First-principles data

ZnCa2O3 (space group Immm)
functional: MACE-MPA-0 (machine-learned potential)
Hill shear modulus: 41.32 GPa
isotropic Young's modulus in the Voigt–Reuss–Hill (VRH) scheme: 110.9 GPa
Hill-averaged Poisson ratio: 0.342
polycrystalline longitudinal sound velocity: 6.405 km/s
polycrystalline transverse sound velocity: 3.137 km/s
θD from elastic constants: 448.9 K